Calculated properties

amorphous indium-zinc oxide (5:1 In:Zn), Zn atom (bonded to 4 O; 3.81 Å from the defect) at an O vacancy (charge +2; the missing O was bonded to 4 In; nearest metals In at 2.4 Å, In at 2.4 Å, In at 2.5 Å, In at 2.6 Å and Zn at 3.7 Å) by r2SCAN (remark: not checked against measurements; a learned potential made the glass; without the cell's charged background, about 0.2 eV higher per unit of positive charge; with the core hole its sign may differ) → initial-state Zn 1s binding-energy shift (relative to its element's mean in the defect-free film) -0.02 eV, initial-state Zn 1s binding-energy shift (relative to the same atom without the defect) 0.07 eV